Computed values

According to DFT (r2SCAN), hexagonal SiGe (P6_3/mmc, #194) has a mean atomic volume of 18 Å³ per atom.